RPBE//r2SCAN+rVV10 predicts that the reaction HfH3* + F* + SiH4(g) → HfH4* + SiH3F(g) at a top Hf atom (originally bonded to 6 F) on HfF₄(100) (periodic surface cell, 1.52 nm² in area) (remark: not checked against measurements) has a ΔE of ligand uptake of 0.91 eV.

r2SCAN on r2SCAN+rVV10 geometries predicts that the reaction Si-O + NH3 → Si-NH2 + H-O of one molecule with one Si-O bond in phosphosilicate glass with one P to eight Si (modelled as Si32P4O74) (at one 1.62 Å bond picked as typical, with the attacked Si bonded to 4 O, and the leaving O to 2 Si at an angle of 131° to the bond) (remark: the same calculation in r2SCAN+rVV10 missed its lab check on reaction energies; the glass is a bond-switching model) has a ΔE_rxn (vs. free molecule + empty glass, negative = favourable) of 1.19 eV.

r2SCAN-D4//ωB97X-D3(BJ) predicts that the product complex of the gas-phase ligand exchange NbI5 + AlCl3 → NbClI4 + AlCl2I (singlet) (remark: not checked against measurements) has a ΔH_298 with respect to the isolated reactants of -85.4 kJ/mol.

PBE0-D3(BJ) on r2SCAN+rVV10 geometries predicts that one Ar atom in amorphous Ta2O5 (at one cell's lowest site, centred 2.51 Å from the nearest atom of the undisturbed glass, closest contact Ar to O 2.74 Å) (remark: not checked against measurements; a learned potential made the glass) has an E_sol (vs. free gas, < 0 if bound) of 0.36 eV.

r2SCAN on HSE06 geometries gives a nearest-neighbor Nᵢ–Nᵢ pair in 4H-silicon carbide (4H polytype, charge +1, spin 1/2, about C1 symmetry, nucleus: N with 2 C at 1.42 to 1.43 Å and 1 Si at 1.67 Å, part of the defect and with the most spin) (remark: this charge is never the stable one; in a test radical the isotropic part was over 25% off the all-electron value) an isotropic hyperfine parameter A_iso of ¹⁴N of 14.6 MHz and a ¹⁴N anisotropic hyperfine constant b (A∥ = a + 2b) of 12.2 MHz.

transition-state theory on optB88-vdW//r2SCAN+rVV10 (no better than guessing on published processes) predicts that the initial uptake of bis(ethylcyclopentadienyl)ruthenium after the inhibitor CF3COOH (100 Pa; a layer with a one-molecule gap in each cell wherever it stays) on Cu(111) (bare) versus SiOCH, represented by methylated amorphous SiO₂ with 2.8 Si–CH₃ and 1.4 OH per nm² (p_precursor = 10 Pa) (remark: r2SCAN+rVV10 missed its lab check on sticking probabilities; first steps on ideal surfaces, not a film's selectivity; one patch of a glass that a learned potential made; the limits are for a further step that takes 1 s or no time; the slab may have a lower form; this approach missed its lab check on selectivity; uptake on Cu(111) is rough; uptake on SiOCH may be too high) has a log10 uptake-rate ratio, Cu(111) over SiOCH, at 150 °C (lower bound) of 7.6 and an orders of magnitude by which uptake on Cu(111) is faster than on SiOCH at 150 °C, upper limit of 18.1.

r2SCAN with semicore states predicts that an In atom (bonded to 6 O at 2.12 to 2.33 Å) in InGaZnO₄ (amorphous, quench rate = 270 K/ps) (sample 5, generated by quenching, no defect introduced) (remark: such values missed their lab check, which had only other elements; a learned potential made the glass) has a C_Q (e²qQ/h) of ¹¹⁵In of -216 MHz.

r2SCAN+rVV10 predicts that the reaction Hacac → C5H8O2* (in which the surface's Si-Si bond parts; Hacac = acetylacetone (enol)) on H-capped silicon (100)-(2×1) surface, one H on each atom of the dimers (1.18 nm² of surface per supercell) (remark: this method missed its lab check on barriers) has an energy barrier with respect to the adsorbed state of 1.44 eV and an energy of the transition state with respect to the separated reactants of 1.06 eV.

DFT (r2SCAN) predicts that BaPtCd2 (Cmcm) (r2SCAN structure, axes a < c < b) has a ballistic conductance per unit area across the (001) plane of 0.382 ×10¹⁵ S/m², a ballistic conductance per unit area across the (100) plane of 0.441 ×10¹⁵ S/m², a ballistic conductance per unit area across the (010) plane of 0.262 ×10¹⁵ S/m², a ballistic conductance per unit area across the (110) plane of 0.427 ×10¹⁵ S/m², a ballistic conductance per unit area across the (101) plane of 0.434 ×10¹⁵ S/m² and a ballistic conductance per unit area across the (011) plane of 0.363 ×10¹⁵ S/m².

HSE06+rVV10 on r2SCAN+rVV10 geometries gives free-standing monolayer 1H-MoS2 with two neighbouring empty S columns (supercell containing 77 atoms, periodic in-plane) an E_HOMO − E_vac of -6.29 eV and an E_LUMO − E_vac of -5.13 eV.

RPBE//rev-vdW-DF2 gives SiFI₂ adsorbed on Si-terminated MnP-type RhSi(011) (axes b < a < c) (remark: the same calculation in rev-vdW-DF2 missed its lab check; some starts fell apart, so it may be short-lived) a formation energy relative to HF(g), SiH₄(g), HI(g) and H₂(g) of -2.96 eV.

r2SCAN+rVV10//rev-vdW-DF2 predicts that CH₂C(CH)OH(a) → CH₂C(CH)O(a) + H(a) on the Pt(111) facet (remark: not checked against measurements) has a ΔE of reaction with adsorbates at infinite separation of 0.23 eV.